ScAlN2 [P4/mmm], neutral Al vacancy, 64-atom cell, from the pure elements
functional: r2SCAN+rVV10
energy of formation: 6.02 eV

antiperovskite lithium oxide chloride, neutral vacant chlorine site, 40-atom cell, μi = μi(pure element)
functional: DFT (PBEsol)
energy of formation: 4.46 eV

ordered Hf₀.₂₅Zr₀.₇₅O₂ [P1, No. 1], neutral vacant zirconium site (site 3 of 3), 36-atom cell, μi = μi(pure element)
functional: optB88-vdW
remark: doubtful: it includes the strain energy of another functional's geometry
energy of formation: 16.83 eV

PtPd5GeSi2 [P1], neutral Ge-on-Pd antisite (site 5 of 5), 27-atom cell, from the pure elements
functional: WC
remark: doubtful: it includes the strain energy of another functional's geometry
energy of formation: 1.85 eV

Si₂GeN₄ [P1, No. 1], neutral vacant nitrogen site (site 9 of 16), 28-atom cell, μi = μi(pure element)
functional: DFT (PBEsol)
energy of formation: 4.18 eV

SnTiS₄ [P3̄m1, No. 164], neutral vacant tin site, 24-atom cell, μi = μi(pure element)
functional: optB86b-vdW
remark: doubtful: it includes the strain energy of another functional's geometry
energy of formation: 3.25 eV

SiGe2N4 [P21/m], neutral Ge vacancy (site 1 of 2), 28-atom cell, from the pure elements
functional: DFT (PBEsol)
energy of formation: 9.44 eV

AlIn₂Sb₃ [P3m1, No. 156], neutral vacant aluminum site, 24-atom cell, μi = μi(pure element)
functional: DFT (PBEsol)
remark: doubtful
energy of formation: 2.00 eV

GaAlO₃ [R32, No. 155], neutral interstitial hydrogen, 40-atom cell, μi = μi(pure element)
functional: DFT (PBEsol)
energy of formation: 3.21 eV

A15 GaNb₃, neutral vacant niobium site, niobium-rich, 32 atoms/cell
functional: DFT (PBEsol)
energy of formation: 2.00 eV

CuNaSe [Cmme, No. 67], neutral vacant selenium site, biaxially strained by +0.8% in the (110) plane, supercell of 24 atoms, pure-element chemical potentials
functional: DFT (PBE)
energy of formation: 2.27 eV

In₂AgNa₃ [Fd3̄m, No. 227], neutral indium on the sodium site, 24-atom cell, μi = μi(pure element)
functional: DFT (PBEsol)
energy of formation: 0.13 eV

carborundum [Imm2, No. 44], neutral vacant silicon site, -3% biaxial (110) strain, 32-atom supercell, C-rich conditions
functional: SevenNet-0 (machine-learned potential)
energy of formation: 7.36 eV

TiHfN [Cmmm, No. 65], neutral titanium on the hafnium site, 24-atom cell, μi = μi(pure element)
functional: DFT (PBEsol)
energy of formation: 0.10 eV

TiTaC2 [R-3m], neutral Ti vacancy, 28-atom cell, from the pure elements
functional: DFT (r2SCAN)
energy of formation: 6.42 eV

CuNiSe2 [P3m1], neutral Se-on-Cu antisite (site 1 of 3), 36-atom cell, from the pure elements
functional: DFT (r2SCAN)
energy of formation: 1.34 eV

half-Heusler SnPtTi, neutral vacant titanium site, 24-atom cell, μi = μi(pure element)
functional: DFT (PBE)
remark: doubtful: it includes the strain energy of another functional's geometry
energy of formation: 3.68 eV

2H-tantalum(IV) sulfide [P6₃/mmc, No. 194], neutral vacant tantalum site, tantalum-rich, 24 atoms/cell
functional: MACE-MPA-0 (machine-learned potential)
remark: doubtful: it includes the strain energy of another functional's geometry
energy of formation: 5.37 eV

IrLiCs₂C₆N₆ [Fm3̄m, No. 225], neutral vacant nitrogen site, 32-atom cell, μi = μi(pure element)
functional: MACE-MPA-0 (machine-learned potential)
remark: doubtful: the cell's symmetry or starting geometry may have kept it from a lower structure
energy of formation: 4.21 eV

MoW₂Si₆ [C222, No. 21], neutral vacant molybdenum site, 36-atom cell, μi = μi(pure element)
functional: DFT (r2SCAN)
remark: doubtful: it includes the strain energy of another functional's geometry
energy of formation: 2.98 eV

ordered MgIn₀.₅Ga₁.₅O₄ [R3̄m, No. 166], neutral interstitial oxygen, 28-atom cell, μi = μi(pure element)
functional: SevenNet-0 (machine-learned potential)
energy of formation: 1.87 eV

cubic Laves phase LuAl2 [Fd-3m], neutral Al vacancy, 24-atom cell, Al-rich
functional: MACE-MPA-0 (machine-learned potential)
energy of formation: 1.61 eV

OsSi [R3], neutral Si-on-Os antisite (13-fold site), under +1% of biaxial strain in the (111) plane, 32-atom cell, Si-rich
functional: MACE-MPA-0 (machine-learned potential)
energy of formation: 0.71 eV

ordered InP₀.₅As₀.₅ [P4̄m2, No. 115], neutral indium on the phosphorus site, 32-atom cell, μi = μi(pure element)
functional: revPBE
remark: doubtful: it includes the strain energy of another functional's geometry
energy of formation: 2.30 eV